{"compound": "clean Ru(0001)", "system": "reaction Hf(MeCp)2Me(OMe) → Hf(MeCp)2(OMe)* + Me* (Hf(MeCp)2Me(OMe) = methoxo(methyl)bis(methylcyclopentadienyl)hafnium) at a full inhibitor layer of trimethoxy(propyl)silane (bound by Si(nPr)(OMe)3 → SiC6H15O3* + ½ H2; 1.9 per nm²), cell footprint 1.57 nm²", "method": "optB88-vdW//r²SCAN+rVV10", "remark": "not checked against measurements; a product has no bond to the surface, and might desorb", "adsorbed-product state energy with respect to the isolated reactants [eV]": 0.28}
{"compound": "TiSi2 (titanium disilicide)", "space_group": "Fddd", "system": "Ga substituting for Ti at the (001) stacking fault, shift vector 1/4[110], axes chosen so that b is shortest, a intermediate and c longest", "method": "r²SCAN", "remark": "not checked against measurements", "E_seg at the site nearest the fault plane, negative for binding [eV]": -0.285}
{"compound": "clean RuAl(110)", "system": "surface Al atom (bonded to 6 Ru and 4 Al, and to I and Hf of the adsorbate; 0.1 Å below the adsorbate-free surface's top heavy atom; one of 2 alike) beside intact adsorbed HfI4, θ = 1.00 nm⁻²", "method": "PBEsol ΔSCF on r²SCAN+rVV10 geometries", "remark": "its lab check passed, but had no case like this; partly dissociated, with a bond stretched by over 18%; its calibration, in a metal, may not carry over", "Al 2p3/2 BE (vs. E_F, one-point calibration to experiment) [eV]": 72.09}
{"compound": "clean m-HfO2(-111)", "system": "ligand transfer O* + CF4 → O-CF3* + F*, which hands F to a top Hf atom (originally bonded to 6 O), simulation cell with a 1.31 nm² cross-section parallel to the surface", "method": "HSE06-D3(BJ)//r²SCAN+rVV10", "remark": "not checked against measurements", "pre-reaction adsorption energy, negative for a bound state [eV]": -0.28, "energy of the product relative to the separated reactants [eV]": -2.07}
{"compound": "thermal ALD of Rh on Rh(111) using Rh(Me-amd)(CO)2 and B2H6", "system": "doses: 10 Pa for 2 s then 100 Pa for 10 s, with 5 s purges, Me-amd: N,N'-dimethylacetamidinate", "method": "a mean-field microkinetic model on RPBE//rev-vdW-DF2 (worse than guessing on published processes)", "remark": "this model missed its lab check; the model has no sink for the precursor's carbon, so any that stays limits growth; saturation is unsure, as dense layers rebuild the surface; unlimited, CVD-like growth from an endless supply of gas, with solid B favoured", "net growth per cycle of rhodium at a deposition temperature of 100 °C [atoms/nm²]": 0.93}
{"compound": "gas-phase CO⁺ formation via e⁻ + Ru(CO)(PH3) → Ru(PH3) + CO⁺ + 2e⁻", "method": "r²SCAN-D4//ωB97X-D3(BJ)", "remark": "not checked against measurements; a ground state's spin is unsure; a species has a lower, rearranged form", "thermodynamic threshold energy at 0 K [eV]": 16.50}
{"compound": "adlayer of iPr-amd on Al/Co-terminated CoAl(110)", "system": "1.6 nm² cell, iPr-amd: N,N'-diisopropylacetamidinate", "method": "r²SCAN+rVV10//rev-vdW-DF2", "remark": "not checked against measurements; the slab's lower magnetic state isn't used", "average formation energy per adsorbate at a coverage of 1.3 nm⁻², relative to gas-phase CH4, NH3 and H2 [eV]": 5.86, "average formation energy per adsorbate at a coverage of 1.9 nm⁻², relative to gas-phase CH4, NH3 and H2 [eV]": 6.08}
{"compound": "gas-phase reaction SnCl2(py) → SnCl2 + pyridine", "system": "py: pyridine", "method": "ωB97M(2)//PBE0-D3(BJ)", "remark": "not checked against measurements", "reaction enthalpy for bond cleavage at 298 K [kJ mol⁻¹]": 99.9}
{"compound": "decomposition of adsorbed Al(CH3CH(CH2)CH3)F to adsorbed AlF and CH3CH(CH2)CH3 on the Al/Ni termination of NiAl(110)", "method": "harmonic transition-state theory on RPBE//rev-vdW-DF2", "base-10 logarithm of the forward reaction rate constant in s⁻¹ at 200 °C": 1.1, "base-10 logarithm of the forward reaction rate constant in s⁻¹ at 300 °C": 3.1, "base-10 logarithm of the forward reaction rate constant in s⁻¹ at 400 °C": 4.5, "log10 of the reverse rate coefficient in s⁻¹ per surface site at 300 °C, for unit coverages of the reacting species": 10.0}
{"compound": "OH- and H-passivated Si(100)-2×1 (one of each per dimer, OH lining one side of the row and H the other)", "system": "O atom (in MoO2; bonded to Mo; one of 2 alike) of the adsorbed product of the step O-H* + O-MoO2Cl* → (O)2MoO2* + HCl (earlier: MoO2Cl2 binds at O-H and loses Cl as HCl), θ = 0.85 nm⁻²", "method": "r²SCAN+rVV10", "remark": "the product may have lower forms", "O–Mo bond length [angstrom]": 1.68, "z coordinate relative to the highest non-hydrogen atom of the slab without adsorbate [angstrom]": 2.2}
{"compound": "OSG network (SiCOH) of composition Si22C22O33H66 with as many CH3 groups as silicon atoms", "system": "reaction Si-CH3 + H2O → Si-OH + CH4 of one molecule with one Si-CH3 bond, one bond chosen as representative, 1.84 Å long, coordination 3 O + 1 C at the attacked Si and 3 H + 1 Si at the leaving C, angles to the bond at that C 109°, 112°, 112°", "method": "r²SCAN+rVV10", "remark": "this method missed its lab check on reaction energies; the glass is a bond-switching model", "reaction energy E_rxn (w.r.t. the isolated molecule and bare glass, by-product outgassed, negative if downhill) [eV]": -1.21}
{"compound": "second transition state in the aqueous cleavage of the Si-Si bond of Si(GeH3)(SiH3)(OH)-SiH3 (a cluster model of SiGe) by water", "system": "3 further explicit waters, in pure water, direct path with no adduct; at this point: H transfer", "method": "B3LYP-D4/C-PCM", "Si–Si distance to the leaving group [angstrom]": 4.022, "absolute value of the imaginary frequency [1/cm]": 847}
{"compound": "non-crystalline Si3N4 with 4.3 surface NH2 and 4.3 surface NH per square nanometer", "system": "reaction Ru(chd)(CO)3 → RuC9H8O3(NH2)* (in which the surface's Si-N bond parts, with what it took from the surface in brackets; Ru(chd)(CO)3 = tricarbonyl(1,3-cyclohexadiene)ruthenium) at a full inhibitor layer of acetic acid (bound by AcOH + NH2* → C2H3O2* + NH3; 4.3 per nm²), less one molecule per cell,, cell footprint 1.16 nm²", "method": "rev-vdW-DF2//r²SCAN+rVV10", "remark": "not checked against measurements; its edge-sharing tetrahedra may be unusually reactive; one patch of a glass that a learned potential made; the slab has a lower form", "transition-state energy referenced to the reactants at infinite separation [eV]": 0.72, "surface reaction barrier starting from the adsorbed state [eV]": 1.37, "shift of the transition-state energy by the inhibitor, inhibited less uninhibited surface, each at its best site [eV]": -0.22, "adsorbed-product state energy with respect to the isolated reactants [eV]": -0.64}
{"compound": "gas-phase reaction Ge(thd)2 → Ge(thd) + thd", "system": "thd: 2,2,6,6-tetramethyl-3,5-heptanedionato", "method": "a collision-limit estimate on ωB97M(2)//PBE0-D3(BJ)", "remark": "not checked against measurements", "log10 of the upper limit to the high-pressure-limit rate constant (s⁻¹) at 200 °C": -19.3, "log10 of the upper limit to the high-pressure-limit rate constant (s⁻¹) at 300 °C": -12.1, "log10 of the upper limit to the high-pressure-limit rate constant (s⁻¹) at 400 °C": -7.1}
{"compound": "clean Cu(100)", "system": "ordered monolayer of the thiol C18H38S (R-SH → RS* + ½ H2, R = octadecyl), 4.51 molecules per square nanometre, with 2 in the computational cell", "method": "rev-vdW-DF2", "remark": "not checked against measurements", "bare-substrate work function [eV]": 4.81}
{"compound": "coherent Ni/Co(110) film-substrate system with Ni strained to an fcc Co substrate", "method": "GGA-PBEsol", "remark": "the same calculation in r2SCAN+rVV10 missed its lab check on wetting", "incremental formation energy per atom of layer 1 vs. unstrained bulk metal (negative values indicate wetting) [eV]": -0.13, "energy per atom to add ML 2, referenced to strain-free bulk metal [eV]": 0.01, "energy per atom to add ML 3, referenced to strain-free bulk metal [eV]": 0.00, "surface energy change Δγ at 1 ML, with the film metal referenced to its bulk [J/m^2]": -0.24, "energy released per atom on forming the first monolayer from free gas-phase atoms (positive if exothermic) [eV]": 5.59, "energy per atom to bury the first monolayer beneath the top substrate layer [eV]": 0.12}
{"compound": "amorphous HfF4", "system": "reaction Hf* + 4 F* + Hacac(g) → Hf vacancy + HfF3(acac)(g) + HF(g) at a top Hf atom (originally bonded to 6 F), 1.39 nm² cell", "method": "RPBE//r²SCAN+rVV10", "remark": "r2SCAN+rVV10 missed its lab check on which materials etch; one site of one small amorphous model", "overall reaction energy per atom removed [eV]": 0.76}
{"compound": "alpha-quartz SiO2", "space_group": "P3221", "system": "P on Si's site next to a vacancy of O, in its lowest form at each charge", "method": "r²SCAN", "remark": "not checked against measurements", "transition level ε(0/-) measured from the VBM [eV]": 5.24}
{"compound": "reaction of H3O⁺(aq) with the GaN model cluster GaCl2(H2O)-NH2 that hydrolyzes the Ga–N bond", "system": "with 3 extra water molecules treated explicitly, 1 mol L⁻¹ etchant, via hydrolysis", "method": "ωB97M-V/SMD//B3LYP-D4", "remark": "this method missed its lab check; the change with temperature is unreliable; the metal has fewer neighbors than in many solids, so may react far more easily than its film; the metal may hold too few waters; ωB97M-V's barriers on metals are below measured ones", "Gibbs free energy barrier at 80 °C (largest rise from the reactants or any preceding minimum) [kJ mol⁻¹]": 67.7, "per-bond log10 TST rate (rate in s⁻¹) for 1 M etchant at T = 80 °C": 2.9, "Gibbs free energy barrier at 160 °C (largest rise from the reactants or any preceding minimum) [kJ mol⁻¹]": 82.6, "per-bond log10 TST rate (rate in s⁻¹) for 1 M etchant at T = 160 °C": 3.0}
{"compound": "clean Ta(110)", "system": "O atom (in C2H5O; bonded to C, and to 3 Ta of the surface) of reacted EtOH (split into C2H5O (on Ta) and H (on Ta)), θ = 0.81 nm⁻²", "method": "RPBE ΔSCF on r²SCAN+rVV10 geometries", "remark": "not checked against measurements; other products may be lower", "core-level O 1s binding-energy shift (relative to O bonded to H and C in gaseous EtOH, after adding the adsorbate-free surface's work function) [eV]": -1.75}
{"compound": "gaseous ZnCl(acac)", "system": "acac: acetylacetonato", "method": "PBE0-D3(BJ)", "μ [D]": 6.05, "HOMO energy, E_HOMO [eV]": -7.41, "calculated E_gap (HOMO-LUMO) [eV]": 5.54, "ZPVE [kJ mol⁻¹]": 299.7, "standard-state entropy at 298 K [J/(mol K)]": 429, "harmonic frequency of the strongest IR band [1/cm]": 1645}
{"compound": "single Al adatom on suspended graphene containing a divacancy with its 4 edge atoms alternately replaced by N and O", "method": "rev-vdW-DF2 on r²SCAN+rVV10 geometries", "remark": "the same calculation in r2SCAN+rVV10 missed its lab check", "adsorption energy at the most stable site, relative to the isolated atom (positive = bound) [eV]": 3.45, "most favorable site energy, adatom on the perfect sheet as reference [eV]": -2.31}
{"compound": "4H-silicon carbide", "system": "V_C–V_C pair, both on k sites of C, spin moment 1 μB in charge state +1 and 0 μB in charge state 0", "method": "HSE", "remark": "such values missed their lab check", "E_rel (q = +1, from the q = 0 geometry) [eV]": 0.47, "Huang-Rhys parameter for charge state +1, from the relaxed geometry of charge state 0": 9.1, "energy of the effective phonon mode at charge +1, 1D configuration coordinate for the +1/0 transition [meV]": 45, "E_rel (q = 0, from the q = +1 geometry) [eV]": 0.50, "Huang-Rhys parameter for charge state 0, from the relaxed geometry of charge state +1": 8.9, "energy of the effective phonon mode at charge 0, 1D configuration coordinate for the +1/0 transition [meV]": 51}
{"compound": "atomic O adsorbed on bare Ni(100)", "system": "coverage 1.04 per nm²", "method": "vdW-DF2", "shortest adsorbate–surface O–Ni distance [angstrom]": 1.99}
{"compound": "Y-doped polar orthorhombic Hf0.5Zr0.5O2 (Pca2₁) with Y on 6.25% of cation sites and charge-compensating vacancies on 1.56% of O sites", "system": "(111)-oriented film at +2% epitaxial strain, biaxial, one Hf15Zr15Y2O63 special quasirandom structure, uniform switching through the Pbcm phase, oxygen ions passing through the cation planes", "method": "GGA-PBEsol", "remark": "the same calculation in r2SCAN+rVV10 missed its lab check; real films switch at far lower fields", "forward intrinsic coercive field (maximum-slope estimate from the switching path) [MV/cm]": 18.9, "backward-switching intrinsic E_c, from the steepest gradient of the energy–polarization path [MV/cm]": 17.4}
{"compound": "surface reaction Al(CH3)3* + TiCl4* → Al(CH3)3Cl* + TiCl3* on the Al-terminated γ-TiAl(110) surface", "method": "harmonic transition-state theory on rev-vdW-DF2", "remark": "this method missed its lab check on barriers; only an estimate, as no saddle converged; further bonds break past the saddle", "log10 of the forward rate constant in site⁻¹ s⁻¹ at 200 °C and unit coverages": -2.3, "log10 of the forward rate constant in site⁻¹ s⁻¹ at 300 °C and unit coverages": 0.1, "log10 of the forward rate constant in site⁻¹ s⁻¹ at 400 °C and unit coverages": 1.9, "log10 of the reverse rate coefficient in s⁻¹ per surface site at 300 °C, for unit coverages of the reacting species": 5.0}
{"compound": "L12 scandium trialuminide", "system": "Co_Sc center", "method": "r²SCAN", "remark": "not checked against measurements", "lowest eigenvalue of the elastic dipole tensor (positive for lattice expansion) [eV]": -6.0, "intermediate eigenvalue of the elastic dipole tensor (positive for lattice expansion) [eV]": -6.0, "largest principal value of the elastic dipole tensor (positive for lattice expansion) [eV]": -0.3}
{"compound": "aqueous-phase H2O2/HF oxidation of the Si–Si bond in a Si(SiH3)2(OH)-SiH3 cluster representing silicon", "system": "3 more explicit waters, c(etchant) = 1 mol/L, etchant preassembled, oxidation in one step", "method": "r²SCAN-D4/SMD//B3LYP-D4", "remark": "this method missed its lab check", "Gibbs free energy of the reactant complex relative to the separated reactants at 25 °C [kJ mol⁻¹]": 17.1, "Gibbs energy of the transition state relative to the separated reactants (2 Si-O bonds form, Si-Si breaks, O-O breaks and 3 H transfers, 25 °C) [kJ/mol]": 61.5, "ΔG of the product complex vs. separated reactants (25 °C) [kJ mol⁻¹]": -494.9}
{"compound": "SiH2F2 adsorbed on the Mo(111) surface", "method": "optB88-vdW//rev-vdW-DF2", "remark": "the same calculation in rev-vdW-DF2 missed its lab check on binding energies; some starts fell apart, so it may be short-lived", "adsorption Gibbs free energy ΔG_ads(T, p) at T = 200 °C and p = 10 Pa, harmonic approximation [eV]": -0.24, "adsorption Gibbs free energy ΔG_ads(T, p) at T = 300 °C and p = 10 Pa, harmonic approximation [eV]": 0.01, "adsorption Gibbs free energy ΔG_ads(T, p) at T = 400 °C and p = 10 Pa, harmonic approximation [eV]": 0.26}
{"compound": "amorphous multicomponent oxide with In, Ga and Zn cations in a mole ratio of 2:1:3", "system": "O atom (neighbours Ga at 1.81 Å (which has 3 O), Ga at 1.88 Å (5 O), In at 2.12 Å (5 O); 2.1 Å from the defect) at an O vacancy holding one H (charge -1; as H on metal; the missing O was bonded to 1 In, 2 Ga and 1 Zn; nearest metals Ga at 1.3 Å, In at 1.7 Å, Zn at 2.7 Å, Ga at 3.1 Å and Zn at 3.3 Å)", "method": "r²SCAN ΔSCF", "remark": "not checked against measurements; a learned potential made the glass; metals trap two of the electrons, and in HSE06 such forms are almost never as stable as charge +1; without the cell's charged background, about 0.2 eV higher per unit of positive charge", "core-electron binding energy shift ΔCEBE of O 1s from the O mean in the defect-free film [eV]": -0.18}
{"compound": "CaF2 (calcium fluoride)", "space_group": "Fm-3m", "system": "C_i center", "method": "DD-RSH-CAM", "remark": "a lower state may be missing; this method missed its lab check on levels", "E_ZPL (hole capture, initial charge +1) [eV]": 6.77, "Franck-Condon shift d_FC for capture of a hole by a center of charge +1 [eV]": 2.96, "mean phonon energy of the q → q + 1 hole-capture transition with q = +1 [meV]": 66, "Huang–Rhys factor (lower bound) for hole capture in the +1 charge state": 44.9, "classical activation barrier to radiationless hole capture at a centre of charge +1 [eV]": 1.22, "free-to-bound emission peak (radiative hole capture, initial q = +1) [eV]": 3.81}
{"compound": "amorphous multicomponent oxide with In, Ga and Zn cations in a mole ratio of 1:2:1", "system": "O atom (bonded to 1 In, 2 Ga and 1 Zn; 3.92 Å from the defect) at interstitial H (charge +1; as a hydroxyl; nearest metals Zn at 2.5 Å, Zn at 2.5 Å, Zn at 2.5 Å, Ga at 3.2 Å and Ga at 3.2 Å)", "method": "LAK on r²SCAN geometries", "remark": "such values missed their lab check; a learned potential made the glass", "¹⁷O quadrupolar coupling constant C_Q [MHz]": 2.49}